Computed values

Formula & Symmetry & Case & Method & Result \\
\hline
HfZr$_4$TiSi$_4$ & P4/m, #83 & (100) facet, a half layer of Hf termination above Si & r2SCAN & out-of-plane displacement of outer hafnium atoms (positive away from the slab centre) -0.14 Å \\
CaZnSi & P6$_3$/mmc, #194 & (10-12) facet, ZnSi termination above 2 Ca & r2SCAN & surface energy per unit area 1.05 J/m^2 \\
Mg$_6$CrVO$_8$ & P4/mmm, #123 & (001) facet, MgCrO$_2$ termination above Mg$_2$O$_2$ & r2SCAN & work function φ 2.46 eV \\
Ti$_{2.5}$V$_{2.5}$Te$_4$ & I4/m, #87 & chemically disordered alloy & r2SCAN & mixing enthalpy 40.6 meV/atom; ΔH$_{mix}$/[x(1 − x)] 0.293 eV per shared site; D$_{calc}$ 6.17 g/cm³; excess volume relative to Vegard's law 0.3 % \\